SrCO3 (101) with a SrO (100) overlayer
functional: r²SCAN+rVV10
ideal work of separation (W_sep): 0.689 J/m²
minimum distance across the interface d_min: 2.44 angstrom
interfacial dipole energy: -0.479 eV

P-6m2 WN(0001) on P4/mbm KAlF4(001), fit 2
functional: r²SCAN+rVV10 with HSE06 band edges
remark: this method failed a lab check: a barrier's change between two metals on one substrate
n-type barrier height: 8.28 eV
p-type barrier height: 1.42 eV

BaF2 (110)/trigonal SiO2 (10-11) stack, fit 2
functional: r²SCAN+rVV10 with HSE06 band edges
valence band offset of BaF2 with respect to SiO2: -1.23 eV
conduction band offset of BaF2 with respect to SiO2: -0.254 eV

Ge/ZnSe on Ge(110)
functional: HSE06 + spin-orbit coupling
remark: this method failed a lab check: barrier for electrons
conduction band offset of ZnSe with respect to Ge: 0.0484 eV
observed: the interface of Ge with ZnSe: conduction band offset = 0.51 eV (in size, average value, amorphous and crystalline Ge, photoemission)

SiO2 (101) [I-42d] with a BaAl2O4 (10-10) overlayer
functional: r²SCAN+rVV10
minimum distance across the interface d_min: 1.61 angstrom

Bi/AlAs (110) Schottky contact
functional: r²SCAN with HSE06 band edges
remark: this method failed a lab check: a barrier's change between two contacts on one III–V crystal; this method failed a lab check: a barrier's change between two nitrides or other such compounds on Si or Ge
n-type barrier height: 1.01 eV
p-type barrier height: 0.978 eV

RuP2 (010) with a TiO2 (110) [P42/mnm] overlayer
functional: r²SCAN+rVV10
ideal work of separation (W_sep): 0.755 J/m²
minimum distance across the interface d_min: 1.60 angstrom
interfacial dipole energy: -0.0155 eV

Ta3N5 (001) with a Ta (110) overlayer
functional: r²SCAN+rVV10
minimum distance across the interface d_min: 2.01 angstrom
interfacial dipole energy: 1.86 eV

Fm-3m VN(100) on Pmmn Cu3Al(001)
functional: r²SCAN+rVV10
ideal work of separation (W_sep): 1.53 J/m²
minimum distance across the interface d_min: 2.00 angstrom
ΔΦ (VN relative to Cu3Al): -1.09 eV

P63/mmc La(0001) on P-3m1 Hf2N2S(0001), fit 2
functional: r²SCAN+rVV10
remark: this method failed a lab check: work of separation
ideal work of separation (W_sep): 2.79 J/m²

4H-SiC channel with an amorphous Sc0.7Sn0.3O1.65 dielectric
functional: r²SCAN with hybrid band edges
remark: a learned potential made the glass
valence band offset (hole barrier): 1.75 eV

In0.5625Ga0.4375As0.5P0.5/InP, coherently strained to (110)-oriented InP
functional: HSE06 + spin-orbit coupling
conduction band offset of InP with respect to In0.5625Ga0.4375As0.5P0.5: 0.161 eV
valence band offset of In0.5625Ga0.4375As0.5P0.5 with respect to InP: 0.295 eV
theoretical bandgap of In0.5625Ga0.4375As0.5P0.5: 0.928 eV
theoretical bandgap of InP: 1.38 eV

Sn (101)/monolayer MoSe2 contact
functional: r²SCAN+rVV10 with HSE06 band edges
remark: this method failed a lab check: a barrier's change between two contacts, against spectra
n-type barrier height: 0.774 eV
p-type barrier height: 1.03 eV

rhombohedral Ga2O3 (0001) with a TiGe2 (010) overlayer
functional: r²SCAN+rVV10
remark: this method failed a lab check: work of separation
ideal work of separation (W_sep): 1.11 J/m²

BaSnO3 (100) with a ZnGa2Te4 (100) overlayer
functional: r²SCAN+rVV10
ideal work of separation (W_sep): 0.289 J/m²
minimum distance across the interface d_min: 2.85 angstrom
interfacial dipole energy: -0.554 eV

F-43m GaN(110) on R-3m B6As(10-11)
functional: r²SCAN+rVV10 with HSE06 band edges
valence band offset of GaN with respect to B6As: -0.425 eV
conduction band offset of GaN with respect to B6As: -0.812 eV

Sr2TiO4 (001) with a MgGeP2 (001) overlayer, fit 2
functional: r²SCAN+rVV10
ideal work of separation (W_sep): 1.22 J/m²
minimum distance across the interface d_min: 1.73 angstrom
interfacial dipole energy: 4.36 eV

MoSe2 (0001) with an AlGa3N4 (010) [wurtzite (11-20)] overlayer
functional: r²SCAN+rVV10
ideal work of separation (W_sep): 0.382 J/m²
minimum distance across the interface d_min: 3.00 angstrom
interfacial dipole energy: 0.346 eV

Ba2OTe (001) with a Cs2TeBr6 (100) overlayer
functional: r²SCAN+rVV10
ideal work of separation (W_sep): 0.172 J/m²
minimum distance across the interface d_min: 3.65 angstrom
interfacial dipole energy: -0.400 eV

I-42m Cu2CdSnTe4(001) on Imma Zn2SnO4(001) [spinel (100)]
functional: r²SCAN+rVV10
minimum distance across the interface d_min: 1.90 angstrom

vertical BiOCl/In2Se3-down heterostructure of monolayers
functional: r²SCAN+rVV10 with HSE06 band edges
remark: this method failed a lab check: barrier for holes
valence band offset of In2Se3-down with respect to BiOCl: 2.69 eV

Pr2O2Se (01-11)/Sr2TiO4 (001) stack
functional: r²SCAN+rVV10 with HSE06 band edges
remark: 4f levels left out
valence band offset of Pr2O2Se with respect to Sr2TiO4: 1.13 eV
conduction band offset of Pr2O2Se with respect to Sr2TiO4: 0.595 eV

R-3 Mo3Te4(01-12) on C2/m CuAl(001)
functional: r²SCAN+rVV10
ideal work of separation (W_sep): 0.998 J/m²
minimum distance across the interface d_min: 2.46 angstrom
ΔΦ (Mo3Te4 relative to CuAl): 0.785 eV

CeO2 (111) with a CaTe (100) overlayer
functional: r²SCAN+rVV10
ideal work of separation (W_sep): 0.652 J/m²
minimum distance across the interface d_min: 2.31 angstrom
interfacial dipole energy: 0.262 eV